{"formula": "initially bare amorphous HfO2 surface modified by 0.8 added HF per nm²", "case": "recoil ejection of HfF from the surface, HfF launched as a whole with 27.29 eV along the outward normal, its Hf having 5 bonds to surface O and lying 2.00 Å below the outermost atom, 1.19 nm² surface cell, T = 0 K, single trajectory", "xc": "r²SCAN molecular dynamics", "remark": "a learned potential made the glass", "outgoing polar angle θ_out of HfFO2 at the point of escape [degrees]": 26, "lateral kinetic energy of HfFO2 as it clears the surface [eV]": 0.91, "internal (rotational + vibrational) kinetic energy of the ejected HfFO2 as it comes clear [eV]": 0.85, "kinetic energy in the slab upon escape of the HfFO2 species [eV]": 4.06, "largest substrate-atom displacement u_max at the instant the emitted HfFO2 gets clear [Å]": 1.82}
{"formula": "pristine Al(110) after an uptake of 1.1 O atoms nm⁻²", "case": "recoil ejection of AlO from the surface, recoil of 6.105 eV along the outward normal given to the entire AlO group with the ligands it shares with neighbours, 6 Al–Al and 2 O–Al surface bonds, Al 0.43 Å beneath the top atom, cell area 0.90 nm², 0 K, one trajectory", "xc": "r²SCAN molecular dynamics", "outgoing polar angle θ_out of Al2O at the point of escape [degrees]": 39, "lateral kinetic energy of Al2O as it clears the surface [eV]": 0.21, "internal (rotational + vibrational) kinetic energy of the ejected Al2O as it comes clear [eV]": 1.31, "kinetic energy in the slab upon escape of the Al2O species [eV]": 0.20, "largest substrate-atom displacement u_max at the instant the emitted Al2O gets clear [Å]": 0.44}